First-principles data

- amorphous HfO$_2$ with a surface OH density of 6.7 nm⁻², band of the torsion of OH bonded to Hf (one mode per cell) at the reacting site before the step O-H* + MoO2Cl2 → O-MoO2Cl* + HCl, in-plane cell area of 1.2 nm²: r2SCAN+rVV10 (remark: such values missed their lab check in r2SCAN+rVV10; one small patch, and a learned potential made the glass) band position (harmonic approximation) 676 cm^-1, ω$_{harm}$ (D in place of H) 472 cm^-1
- α-quartz SiO$_2$, $\mathrm{C_{O}}$–$\mathrm{K_{i}}$ complex, spin magnetic moments of 2 and 1 μB in charge states +1 and 0, respectively, metastable in charge state 0: r2SCAN + one-dimensional multiphonon theory with HSE06 coupling (remark: the carrier changes its orbital on the way; from an extrapolated curve; other routes probably dominate; such values missed their lab check badly, and real capture can be far faster) electron capture cross section by direct multiphonon emission at 300 K for the defect in charge state +1 7e-22 cm²